DFT results

Compound & Symmetry & Case & Theory & Result \\
\hline
CoSn-type InNi & - & (0001) slab, non-spin-polarized & r2SCAN meta-GGA & E_vac − EF 4.22 eV \\
trigonal InAsO4 (indium(III) arsenate) & P3_121 & - & HSE06 hybrid DFT & calculated bandgap 4.48 eV \\